Computed values

the fourth intermediate in the aqueous cleavage of the Ge-O bond of Ge(OH)F2-OSiH3 (a cluster model of SiGe's oxide) by H2O2 (keeping its O-O bond), 3 further explicit waters, etchant at 1 mol/L, associative path; at this point: adduct
functional: B3LYP-D4/C-PCM
Ge-O distance (bond to the leaving group): 2.059 Å

second transition state in the aqueous cleavage of the Ge-O bond of Ge(OH)3-OSiH3 (a cluster model of SiGe's oxide) by water, 6 further explicit waters, in pure water, associative path; at this point: H transfer
functional: B3LYP-D4/C-PCM
Ge-O distance (bond to the leaving group): 1.880 Å
magnitude of the imaginary frequency: 555 cm-1

third transition state in the aqueous cleavage of the Ge-O bond of Ge(OH)3-OSiH3 (a cluster model of SiGe's oxide) by acid hydrolysis with H3O⁺, 1 further explicit water, etchant at 1 mol/L, associative path; at this point: Ge-O breaks and H transfer
functional: B3LYP-D4/C-PCM
Ge-O distance (bond to the leaving group): 2.722 Å
magnitude of the imaginary frequency: 39 cm-1

the second intermediate in the aqueous cleavage of the Ge-O bond of Ge(OH)F2-OSiH3 (a cluster model of SiGe's oxide) by acid hydrolysis with H3O⁺, 3 further explicit waters, etchant at 1 mol/L, associative path; at this point: adduct
functional: B3LYP-D4/C-PCM
Ge-O distance (bond to the leaving group): 1.775 Å